- tantalum nitride TaN [P6̄2m, no. 189], ε-phase structure, in shear on (11-20) along [0001], other stresses relaxed: r2SCAN true shear stress (at 1.4% shear strain) 2.85 GPa, true shear stress (at 3.5% shear strain) 7.07 GPa, true shear stress (at 7% shear strain) 13.8 GPa, true shear stress (at 10.5% shear strain) 19.7 GPa, true shear stress (at 14% shear strain) 24.3 GPa, true shear stress (at 17.5% shear strain) 26.4 GPa
- Si [Fd3̄m, no. 227], periodically ordered alloy containing 1 N_Si per 16 Si lattice sites, neutral Si15N cell of symmetry R3m, in shear on (111) along [11-2], other stresses relaxed: r2SCAN (remark: the structure may change to another form before the highest stress; the cell distorts with no load, and only one orientation of that was followed) true shear stress (at 37.6% shear strain) 5.70 GPa